DFT results

Formula & Space group & System & Theory & Result \\
\hline
Pb4Se5S & C2/m & - & r2SCAN-L & density of states within about 0.2 eV of the Fermi level 0.358 states/eV per atom \\
Hf$_{3}$Co$_{2}$Cu$_{3}$ & P$\bar{6}$2m, hexagonal & - & HSE06 & density of states within about 0.2 eV of the Fermi level 0.459 states/eV per atom \\
In$_{4}$NSb$_{3}$ & R3m, rhombohedral & 1.5 GPa & r2SCAN & density of states within about 0.2 eV of the Fermi level 0.155 states/eV per atom \\
NaCl-type GaTe & - & - & WC & density of states within about 0.2 eV of the Fermi level 0.399 states/eV per atom; mean Fermi velocity 11.48 10⁵ m/s \\